DFT results

Task: estimate the SOGGA result for Co1 O1 Sc2 (space group #166) (ε_[0001] = -2%, uniaxial).
Answer: density of states within about 0.2 eV of the Fermi energy 0.654 states/eV per atom, ⟨v<sub>F</sub>⟩ 3.312 10⁵ m/s, strain energy per atom 3.308 meV/atom and uniaxial stress (tension positive) -4.212 GPa

Task: estimate the HSE06 result for Al4 Ni5 W1 (space group #123) (+3% (001) biaxial strain, out-of-plane dimension fixed).
Answer: density of states within about 0.2 eV of the Fermi energy 0.440 states/eV per atom, strain energy per atom 25.58 meV/atom and mean in-plane stress σ<sub>∥</sub> (positive = tensile) 10.66 GPa

Q: What does HSE06 give for Bi4 La5 Sb1 (space group #87)?
A: The density of states within about 0.2 eV of the Fermi energy is 0.076 states/eV per atom.

Q: What does PBEsol give for ordered Mg<sub>0.25</sub>Cd<sub>0.75</sub> (space group #59) (at the lattice parameters of MgAg<sub>3</sub>)?
A: The density of states within about 0.2 eV of the Fermi energy is 0.199 states/eV per atom.

Task: estimate the WC result for Hg1 Pb1 Te2 (space group #123).
Answer: density of states within about 0.2 eV of the Fermi energy 0.560 states/eV per atom

When Bi1 Mn1 O3 (monoclinic perovskite, C2) is measured, the ordered moment is 3.2 μB (for Mn, 20 K, neutron powder diffraction).
Q: What does r2SCAN+rVV10 give for Bi1 Mn1 O3 (space group #221)?
A: The density of states within about 0.2 eV of the Fermi energy is 0.172 states/eV per atom, the spin polarisation near the Fermi level is 33.37 % and the max. atomic spin moment m<sub>s</sub> is 3.385 Bohr magnetons.

Q: What does PBEsol give for Ag1 Au1 In2 Pd2 (space group #156) (ε<sub>biax</sub> = +3% in the (0001) plane)?
A: The density of states within about 0.2 eV of the Fermi energy is 0.378 states/eV per atom and the mean in-plane stress σ<sub>∥</sub> (positive = tensile) is 6.855 GPa.

Q: What does PBEsol give for Cr1 Cu2 Fe5 (space group #139) (remark: doubtful)?
A: The density of states within about 0.2 eV of the Fermi energy is 0.944 states/eV per atom, the spin polarisation near the Fermi level is -38.52 %, the max. atomic spin moment m<sub>s</sub> is 1.865 Bohr magnetons, the magnetocrystalline anisotropy energy E<sub>MCA</sub> (positive favors an easy axis) is 0.095 meV/atom, the magnetocrystalline anisotropy constant K (K > 0 for an easy axis) is 1.409 MJ/m³ and the orbital magnetic moment μ<sub>L</sub> of the most magnetic species is 0.038 Bohr magnetons.

Task: estimate the HSE06 result for C2 Fe2 Y1 (space group #139).
Answer: density of states within about 0.2 eV of the Fermi energy 0.225 states/eV per atom

Q: What does r²SCAN give for Mn2NbS4 (space group C2/m) (remark: doubtful: it relaxed to a cell whose proportions differ from the given one's by over 8%)?
A: The density of states within about 0.2 eV of the Fermi energy is 0.279 states/eV per atom, the spin polarisation near the Fermi level is 8.20 % and the max. atomic spin moment m<sub>s</sub> is 4.221 Bohr magnetons.

Q: What does N12-SX give for BaMg2LaNi (space group P4/mmm)?
A: The density of states within about 0.2 eV of the Fermi energy is 0.416 states/eV per atom.

Task: estimate the rVV10 result for O (space group #139).
Answer: density of states within about 0.2 eV of the Fermi energy 0.426 states/eV per atom and ⟨v<sub>F</sub>⟩ 5.146 10⁵ m/s

Q: What does LDA give for Mn2CoGe (space group F-43m) (remark: doubtful)?
A: The density of states within about 0.2 eV of the Fermi energy is 1.088 states/eV per atom, the ⟨v<sub>F</sub>⟩ is 1.203 10⁵ m/s, the spin polarisation near the Fermi level is 60.02 % and the max. atomic spin moment m<sub>s</sub> is 2.903 Bohr magnetons.

Q: What does r²SCAN give for Al1 Hf1 Ti1 (space group #194)?
A: The density of states within about 0.2 eV of the Fermi energy is 0.970 states/eV per atom, the polycrystalline shear modulus in the Voigt-Reuss-Hill approximation is 61.92 GPa, the VRH Young's modulus is 158.4 GPa, the elastic tensor component C<sub>11</sub> is 205.5 GPa, the elastic tensor component C<sub>12</sub> is 116.9 GPa and the elastic tensor component C<sub>13</sub> is 43.63 GPa.

Q: What does PBEsol give for TiFe2Ga (space group Fm-3m) (+1.5% biaxial strain in the (001) plane, other dimensions held) (remark: doubtful: the cells may differ in a second way, such as a distortion that only some of them made, so their differences needn't come from the stated change)?
A: The density of states within about 0.2 eV of the Fermi energy is 0.862 states/eV per atom.

Task: estimate the r²SCAN result for La1 Pt1 Ru1 Si2 (space group #129).
Answer: density of states within about 0.2 eV of the Fermi energy 0.414 states/eV per atom, polycrystalline shear modulus in the Voigt-Reuss-Hill approximation 67.60 GPa, VRH Young's modulus 176.4 GPa, elastic tensor component C<sub>11</sub> 265.5 GPa, elastic tensor component C<sub>12</sub> 105.7 GPa and elastic tensor component C<sub>13</sub> 105.1 GPa

Task: estimate the r²SCAN result for MoIrCu4 (space group F-43m).
Answer: density of states within about 0.2 eV of the Fermi energy 0.732 states/eV per atom, polycrystalline shear modulus in the Voigt-Reuss-Hill approximation 93.00 GPa, VRH Young's modulus 246.4 GPa, elastic tensor component C<sub>11</sub> 378.2 GPa, elastic tensor component C<sub>12</sub> 162.2 GPa and elastic tensor component C<sub>44</sub> 84.16 GPa

Task: estimate the LDA result for Ni1 Ru4 Si5 (space group #12).
Answer: density of states within about 0.2 eV of the Fermi energy 0.532 states/eV per atom

Task: estimate the HSE06 result for A15 Ti3Ir (space group Pm-3n).
Answer: density of states within about 0.2 eV of the Fermi energy 0.834 states/eV per atom

Q: What does r2SCAN+D3(BJ) give for Ga2 S2 Te1 (space group #166) (ε<sub>biax</sub> = -2% in the (0001) plane)?
A: The density of states within about 0.2 eV of the Fermi energy is 0.218 states/eV per atom, the strain energy per atom is 9.372 meV/atom and the mean in-plane stress σ<sub>∥</sub> (positive = tensile) is -3.542 GPa.

Q: What does mBEEF give for Mo1 Nb6 Os1 (space group #47)?
A: The density of states within about 0.2 eV of the Fermi energy is 0.647 states/eV per atom.

Task: estimate the r²SCAN result for Ga2 Ir1 Ti6 (space group #189).
Answer: density of states within about 0.2 eV of the Fermi energy 1.050 states/eV per atom

Task: estimate the r²SCAN result for Nb1 Pt1 Ta1 Te6 (space group #8) (ε<sub>biax</sub> = +3% in the (001) plane).
Answer: density of states within about 0.2 eV of the Fermi energy 0.243 states/eV per atom

Q: What does PBEsol give for C1 Ru1 (space group #71)?
A: The density of states within about 0.2 eV of the Fermi energy is 0.486 states/eV per atom and the ⟨v<sub>F</sub>⟩ is 4.555 10⁵ m/s.

Q: What does r²SCAN give for Co2Ni2In2BiSb (space group Pm)?
A: The density of states within about 0.2 eV of the Fermi energy is 0.585 states/eV per atom.

Task: estimate the HSE06 result for Ta3 W1 (space group #71).
Answer: density of states within about 0.2 eV of the Fermi energy 0.737 states/eV per atom, ⟨v<sub>F</sub>⟩ 5.830 10⁵ m/s, polycrystalline shear modulus in the Voigt-Reuss-Hill approximation 91.81 GPa, VRH Young's modulus 243.0 GPa, Poisson's ratio (Voigt–Reuss–Hill average) 0.324 and polycrystalline longitudinal sound velocity 4.514 km s⁻¹

Task: estimate the HSE06 result for Al3 Fe5 (space group #229) (ε<sub>biax</sub> = -1% in the (001) plane).
Answer: density of states within about 0.2 eV of the Fermi energy 0.246 states/eV per atom, spin polarisation near the Fermi level -5.61 % and max. atomic spin moment m<sub>s</sub> 3.006 Bohr magnetons

Q: What does LDA give for BaRh3Zn2 (space group P6/mmm) (-3.6% biaxial strain in the (0001) plane, other dimensions held) (remark: doubtful: the average over energy may be far from the value at the Fermi level itself, and can even change the other way)?
A: The density of states within about 0.2 eV of the Fermi energy is 0.997 states/eV per atom.

Task: estimate the HSEsol result for ordered SrMn<sub>2</sub>Si<sub>1.5</sub>Ge<sub>0.5</sub> (space group #38).
Answer: density of states within about 0.2 eV of the Fermi energy 0.388 states/eV per atom, spin polarisation near the Fermi level 3.25 % and max. atomic spin moment m<sub>s</sub> 3.596 Bohr magnetons

Task: estimate the LDA result for YPd4Cu2Ga (space group R-3m).
Answer: density of states within about 0.2 eV of the Fermi energy 0.444 states/eV per atom

Task: estimate the LDA result for HfNbPtS6 (space group P3m1).
Answer: density of states within about 0.2 eV of the Fermi energy 0.301 states/eV per atom

Task: estimate the r2SCAN-L result for Mo4 Nb3 Ta2 (space group #164) (remark: doubtful).
Answer: density of states within about 0.2 eV of the Fermi energy 0.721 states/eV per atom